With HSE06, we obtain for the beryllium tin nitride BeSnN2 in Pna21 a calculated minimum direct band gap of 2.56 eV. Calculations on LiGeAsO5 in P-1 with HSE06 yield a calculated minimum direct band gap of 5.30 eV. With HSE06, we obtain for GaAlB2O6 in R-3 a calculated minimum direct band gap of 7.06 eV, a calculated energy gap including spin-orbit interaction of 7.06 eV, a ρ of 4.33 g/cm^3 and a decomposition energy (negative if stable) of 12 meV per atom. Calculations on Ac2HPO2 in Imm2 with r2SCAN+D4 yield a calculated minimum direct band gap of 1.51 eV.